Simulation summary

harmonic transition-state theory on r²SCAN+rVV10//rev-vdW-DF2 run on the reaction SiI4* → SiI3* + I* on Co/Si-terminated CoSi(100) (remark: the same calculation in rev-vdW-DF2 missed its lab check on barriers; the slab's lower magnetic state isn't used; further bonds break past the saddle) finished: log10 of the site-normalized backward rate constant in s⁻¹ at unit coverages, 300 °C = 10.3, log10 γ at 300 °C, γ = reaction probability per gas-surface collision = 0.0
harmonic transition-state theory on rev-vdW-DF2 run on reaction TiCpCl3* → TiCl3* + (Cp)* on Si-terminated C54-TiSi2(111) (remark: this method missed its lab check on barriers; the surface itself rearranges; DFT didn't follow the whole path) finished: log10 of the site-normalized backward rate constant in s⁻¹ at unit coverages, 300 °C = 5.1
harmonic transition-state theory on rev-vdW-DF2 run on surface reaction RhCl(PF3)2(ads) + Si(ads) → Rh(PF3)2(ads) + SiCl(ads) on Rh(211) (remark: this method missed its lab check on barriers; the barrier may be far too high, as the path may not begin at the reactant's lowest pose; only an estimate, as no saddle converged; further bonds break past the saddle) finished: log10 of the site-normalized backward rate constant in s⁻¹ at unit coverages, 300 °C = 0.5
harmonic transition-state theory on RPBE//rev-vdW-DF2 run on reaction RuCp2* → Ru(cyclo[CCHCHCHCH])(Cp)* + H* on Al-terminated RuAl(100) (remark: the barrier may be too low, as DFT didn't follow the whole path) finished: log10 of the site-normalized backward rate constant in s⁻¹ at unit coverages, 300 °C = -6.0, log10 γ at 300 °C, γ = reaction probability per gas-surface collision = -15.6
harmonic transition-state theory on r²SCAN+rVV10//rev-vdW-DF2 run on elementary step CCN(ads) → CN(ads) + C(ads) on tetragonal WSi2(112) with Si termination (remark: the same calculation in rev-vdW-DF2 missed its lab check on barriers; the surface itself rearranges) finished: log10 of the site-normalized backward rate constant in s⁻¹ at unit coverages, 300 °C = 4.4
harmonic transition-state theory on RPBE//rev-vdW-DF2 run on surface reaction N2H4(ads) + F(ads) → NH2NH(ads) + HF(ads) on Ru(0001) (remark: a lower minimum than the products' lies just after the saddle) finished: log10 of the site-normalized backward rate constant in s⁻¹ at unit coverages, 300 °C = 10.4
harmonic transition-state theory on RPBE//rev-vdW-DF2 run on reaction Cu(hfac)* + H* → Cu* + Hhfac* on Al-terminated θ-CuAl2(001), Hhfac: hexafluoroacetylacetone (enol), hfac: hexafluoroacetylacetonate (remark: the surface itself rearranges; a lower path, on which other bonds change too, may exist) finished: log10 of the site-normalized backward rate constant in s⁻¹ at unit coverages, 300 °C = 5.2
harmonic transition-state theory on optB88-vdW//rev-vdW-DF2 run on splitting of chemisorbed SiFI2 into adsorbed SiI2 and a fluorine adatom on Si-terminated MoSi2(112) with the tetragonal structure (remark: the same calculation in rev-vdW-DF2 missed its lab check on barriers; a pose with a barely broken bond is lower; only an estimate, as no saddle converged) finished: log10 of the site-normalized backward rate constant in s⁻¹ at unit coverages, 300 °C = 5.6
harmonic transition-state theory on RPBE//rev-vdW-DF2 run on formation of surface-bound ethylcyclopentadienyl and SiH3 from adsorbed cyclo[C(CH2CH3)(SiH3)CHCHCHCH] on the Si termination of CoSi2(111) finished: log10 of the site-normalized backward rate constant in s⁻¹ at unit coverages, 300 °C = -0.6, log10 γ at 300 °C, γ = reaction probability per gas-surface collision = -15.7
harmonic transition-state theory on r²SCAN+rVV10//rev-vdW-DF2 run on surface reaction Ir(CH2CHCH2)(CO)3(ads) + H(ads) → Ir(CO)3(ads) + CH3CHCH2(ads) on Ir(111) (remark: the same calculation in rev-vdW-DF2 missed its lab check on barriers; the saddle is only one stage's, and another may be higher; a lower path, on which other bonds change too, may exist; the barrier may be far too high, as the path may not begin at the reactant's lowest pose; DFT didn't follow the whole path) finished: log10 of the site-normalized backward rate constant in s⁻¹ at unit coverages, 300 °C = -3.2
harmonic transition-state theory on optB88-vdW//rev-vdW-DF2 run on dissociation of adsorbed AlH3F into adsorbed AlH3 and an adsorbed F atom on Al-terminated γ-TiAl(110) (remark: the same calculation in rev-vdW-DF2 missed its lab check on barriers; the barrier may be far too high, as the path may not begin at the reactant's lowest pose) finished: log10 of the site-normalized backward rate constant in s⁻¹ at unit coverages, 300 °C = 10.2
harmonic transition-state theory on optB88-vdW//rev-vdW-DF2 run on decomposition of adsorbed CCHCHCHCCC to adsorbed CCHCHCHC and adsorbed C2 on Al/Co-terminated CoAl(110) (remark: the same calculation in rev-vdW-DF2 missed its lab check on barriers; the program warned about an electronic state) finished: log10 of the site-normalized backward rate constant in s⁻¹ at unit coverages, 300 °C = 2.8
harmonic transition-state theory on r²SCAN+rVV10//rev-vdW-DF2 run on dissociation of adsorbed SiH3SiH2SiH2 to adsorbed SiH2SiH2 and SiH3 on Si-terminated TiSi(210) (lattice constants b < c < a) (remark: the same calculation in rev-vdW-DF2 missed its lab check on barriers) finished: log10 of the site-normalized backward rate constant in s⁻¹ at unit coverages, 300 °C = 4.0
harmonic transition-state theory on RPBE//rev-vdW-DF2 run on elementary step CCCC* → CCC* + C* on TaSi2(10-12) with Si termination (remark: the surface itself rearranges; a lower minimum than the products' lies just after the saddle) finished: log10 of the site-normalized backward rate constant in s⁻¹ at unit coverages, 300 °C = 3.0
harmonic transition-state theory on optB88-vdW//rev-vdW-DF2 run on Mo(NH3)F* dissociation to Mo(NH3)* and F* on the Mo/N termination of β-Mo2N(001) (remark: the same calculation in rev-vdW-DF2 missed its lab check on barriers; a lower minimum than the products' lies just after the saddle) finished: log10 of the site-normalized backward rate constant in s⁻¹ at unit coverages, 300 °C = 9.0
harmonic transition-state theory on r²SCAN+rVV10//rev-vdW-DF2 run on the reaction SiH4* → SiH3* + H* on Mo(110) precovered with 1.7 (CH3)3CN per nm², 1.75 nm² cell (remark: the same calculation in rev-vdW-DF2 missed its lab check on clean surfaces' barriers; an adsorbed state may be short-lived; no saddle was found on the path) finished: log10 of the site-normalized backward rate constant in s⁻¹ at unit coverages, 300 °C = 9.6